Calculations on Zn incorporated on the Al sublattice (11-fold site) in Al3Cu2 [P-3m1, no. 164] (+1.6% biaxial strain in the (0001) plane, 1/27 doping) with PET-OMat-S (machine-learned potential) yield a substitutional energy of 0.0 eV.